First-principles data

Crystal	Case	Functional	Remark	Enthalpy at 298 K relative to the separated reactants [kJ/mol]
product complex of the vapor-phase ligand redistribution Ga(CH3)3 + SiF4 → Ga(CH3)2F + SiF3CH3	total electron spin 0	r²SCAN-D4//ωB97X-D3(BJ)	not checked against measurements	-41.4